r2SCAN+rVV10 gives Mn3Hg13S4 (C2/m) a net magnetization of 0.00 Bohr magnetons per atom. r²SCAN gives hexagonal protactinium platinum copper phosphide (Pa3Pt2CuP3) (P-6m2, #187) a net magnetization of 0.11 Bohr magnetons per atom. HSE predicts that hafnon (hafnium silicate) has a net magnetization of 0.00 Bohr magnetons per atom. r2SCAN+U+rVV10 gives LiVI3 (R3c) a net magnetization of 0.60 Bohr magnetons per atom.